Calculated properties

[RPBE on rescaled r²SCAN geometries] TiSi2 [Fddd], free-standing 0.87 nm thick (111) film, with a the shortest axis and c the longest, 14 atomic layers, both faces Si-terminated and cut 0.28 Å above the next Si layer, with 4.4 H atoms/nm² adsorbed in an ordered layer on the top face, 300 K, current along [1-10] (remark: not checked against measurements; for the clean film: partly reconstructed from the ideal cut): ratio to the clean film's ballistic conductance (along the same crystal direction) = 0.740
[RPBE on rescaled r²SCAN geometries] niobium arsenide NbAs [I4_1md], freestanding 0.68 nm (112) film, asymmetric slab of 6 atomic layers, ordered F adlayer of 3.2 atoms/nm² on the Nb-terminated top surface, T = 300 K, transport along [11-1] (remark: not checked against measurements; functionals differ widely on its moments; very sensitive to the Fermi level; for the clean film: very sensitive to the Fermi level): ratio to the clean film's ballistic conductance (along the same crystal direction) = 0.866
[PBEsol] Co [P63/mmc], free-standing 1.19 nm thick (0001) film, 6 atomic layers, with 9.6 O atoms/nm² adsorbed in an ordered layer on the top face, 300 K, current along [11-20] (remark: not checked against measurements; for the clean film: a lower magnetic state may have been missed): ratio to the clean film's ballistic conductance (along the same crystal direction) = 0.725
[RPBE on rescaled r²SCAN geometries] Al-Sc compound Al3Sc [Pm-3m], freestanding 0.71 nm (111) film, slab of 3 atomic layers, ordered Cl adlayer (3.5 atoms/nm²) on the top surface, 300 K, transport along [10-1] (remark: not checked against measurements; for the clean film: very sensitive to the Fermi level): ratio to the clean film's ballistic conductance (along the same crystal direction) = 0.965